DFT results

Crystal; Symmetry; System; Functional; Remark; Result
Ir(111) with one fcc-bound O atom per four top-layer Ir atoms (2×2 periodicity); -; "surface O atom (bonded to Ir, and to C of the adsorbate; 0.8 Å above the adsorbate-free surface's top heavy atom) beside intact adsorbed hexafluoroacetylacetone (enol), surface coverage 0.98 nm⁻²"; r2SCAN ΔSCF on r2SCAN+rVV10 geometries; "its lab check passed, but had no case like this; a bond of the surface opens"; O 1s core-level binding energy relative to E_F (calibrated against one experimental peak) 530.42 eV
otherwise clean (110)-oriented In₀.₅Ga₀.₅P surface; -; reaction H* + H* → H2(g) (recombinative desorption) at two bonded surface atoms (Ga-H and P-H), 1.36 nm² surface cell; RPBE//r2SCAN+rVV10; "not checked against measurements; one random arrangement of the alloy"; "net reaction energy to the desorbed, separated products 0.08 eV; surface reaction energy excluding product desorption 0.14 eV; desorption energy of the gaseous product -0.06 eV"
gaseous Ag(hfac)(NMe3); -; hfac: hexafluoroacetylacetonato; PBE0-D3(BJ); -; "smallest Ag-O interatomic distance, central atom to ligand 2.121 Å; d_max(Ag-O), center to ligand 2.416 Å; d(Ag-N), centre to ligand 2.195 Å; central Ag atomic charge from intrinsic atomic orbitals 0.65 e; Bader charge of the central Ag atom 0.63 e"
Os (osmium); P6₃/mmc, no. 194; freestanding (112̄0) thin film (t = 1.1 nm), 8 ML, T = 300 K, I ∥ [0001], atomic-sphere projection; r²SCAN; "the relaxation wasn't fully converged; magnetic here, unlike the bulk, perhaps spuriously; functionals differ widely on its moments"; "layer-resolved ballistic conductance fraction (layer 1 from the top) 16.9 %; layer-resolved ballistic conductance fraction (layer 2 from the top) 11.2 %; layer-resolved ballistic conductance fraction (layer 3 from the top) 11.0 %; layer-resolved ballistic conductance fraction (layer 4 from the top) 10.8 %"
diamond cubic Si; Fd-3m; interstitial N; DD-RSH-CAM; "a lower state may be missing; unreliable, as a larger cell changes the relaxation energy greatly; this method missed its lab check on levels"; average phonon energy for electron capture in charge state +1 23 meV
InHg; R3̄m, no. 166; -; GGA-PBEsol; -; "lattice parameter a (hexagonal setting) 3.603 Å; c-axis length of the hexagonal unit cell 13.104 Å"
a-SiO₂ (4.1 OH/nm²); -; "reaction Ru(tmm)(CO)3 → Ru(tmm)(CO)2* + CO (Ru(tmm)(CO)3 = tricarbonyl(trimethylenemethane)ruthenium) at a full inhibitor layer of (dimethylamino)trimethylsilane (bound by SiMe3(NMe2) + H* → SiC3H9* + C2H7N; 2.8 per nm²), less one molecule per cell,, 1.45 nm² supercell"; ωB97M-V//r2SCAN+rVV10; "not checked against measurements; one patch of a glass that a learned potential made; the slab has a lower form"; "E_TS relative to the separated reactants 1.06 eV; barrier height measured from the adsorbed state 1.77 eV; ΔE_TS = E_TS(with inhibitor) − E_TS(without inhibitor), best site on each surface 0.22 eV; reaction energy from the separated reactants to the adsorbed products 0.50 eV; reaction energy between isolated reactants and isolated products 0.74 eV"
a-HfO₂ (6.7 OH/nm²); -; "reaction O-H* + Hf(MeCp)2Me2 → O-Hf(MeCp)2Me* + CH4 (Hf(MeCp)2Me2 = dimethylbis(methylcyclopentadienyl)hafnium) at a full inhibitor layer of bis(dimethylamino)dimethylsilane (bound by SiMe2(NMe2)2 + H* → SiC4H12N* + C2H7N; 1.7 per nm²), 1.19 nm² supercell"; rev-vdW-DF2//r2SCAN+rVV10; "not checked against measurements; crowded by its periodic images; one patch of a glass that a learned potential made"; barrier height measured from the adsorbed state 1.90 eV
stack of monoclinic HfO2(010) between TiN(001) electrodes; -; interface index 1; HSE06; "one small model of the interface; this method failed its lab check"; n-type Schottky barrier height (metal Fermi level to oxide CBM) 1.01 eV
reaction SiClI2* → SiClI* + I* on Si-terminated ZrSi2(021) (axes c < a < b); -; -; harmonic transition-state theory on optB88-vdW//rev-vdW-DF2; the same calculation in rev-vdW-DF2 missed its lab check on barriers; "log10 of the rate constant of the forward reaction in s⁻¹ at 200 °C 9.8; log10 of the rate constant of the forward reaction in s⁻¹ at 300 °C 10.3; log10 of the rate constant of the forward reaction in s⁻¹ at 400 °C 10.7; log10 k_b (s⁻¹ per site, unit coverages) at 300 °C 2.8"
4H-carborundum; -; vacancy–nitrogen complex (V_Si–N_C), 4H polytype, charge -1, spin 1, on the hexagonal site of C and the quasi-cubic site of Si, about Cs symmetry, nucleus: N with 3 Si at 1.76 to 1.77 Å, part of the defect, 3.46 Å from the atom with the most spin; HSE06; -; N_p↑ − N_p↓ in the atom's PAW sphere -0.001 electrons
CH₃C(O)OOH + SiH(OH)(SiH₃)(SnH₃) reaction yielding CH₃COOH + Si(OH)₂(SiH₃)(SnH₃) in water; -; 1 molar in pure water, molecules treated as undissociated, explicit solvent omitted; ωB97M-V/SMD//B3LYP-D4; checked against only a few measurements; "reaction free energy at 25 °C -435.0 kJ/mol; electronic reaction energy -442.9 kJ/mol"
amorphous phase of In-Ga-Zn-O with 1:1:4 cation stoichiometry; -; "O atom (bonded to 2 In and 1 Zn; 3.92 Å from the defect) at interstitial H (charge +1; as a hydroxyl; nearest metals Zn at 2.3 Å, Zn at 2.4 Å, Zn at 2.5 Å, Zn at 2.6 Å and In at 2.7 Å)"; HSE06 on r2SCAN geometries; "such values missed their lab check; a learned potential made the glass"; ¹⁷O C_Q 6.36 MHz
AlN (wurtzite), Zn content 8.33% and Ti content 8.33% of cation sites; -; (0001) film, ε_xx = ε_yy = -1%, single SQS cell (Al₄₀Zn₄Ti₄N₄₈); GGA-PBEsol; not checked against measurements; "unit-cell parameter a 3.113 Å; cell parameter c 5.030 Å"
an isolated pair of neutral Cr and Cs atoms; -; lowest electronic state found, classical scattering by the repulsive part of the potential, by centre-of-mass energy; scalar-relativistic ωB97M-V; not checked against measurements; "cross section for momentum transfer at an energy of 100 eV 4.68 Å²; cross section for momentum transfer at an energy of 300 eV 2.87 Å²; cross section for momentum transfer at an energy of 1000 eV 1.50 Å²; cross section for momentum transfer at an energy of 3000 eV 0.784 Å²"
amorphous phase of In-Ga-Zn-O with 1:4:1 cation stoichiometry; -; "O atom (bonded to 3 In; 2.80 Å from the defect) at interstitial H (charge +1; as a hydroxyl; nearest metals Ga at 2.4 Å, Ga at 2.5 Å, Ga at 2.6 Å, Ga at 2.6 Å and In at 2.7 Å)"; r²SCAN; "such values missed their lab check; a learned potential made the glass"; "¹⁷O C_Q 6.20 MHz; electric-field-gradient (EFG) asymmetry η 0.20"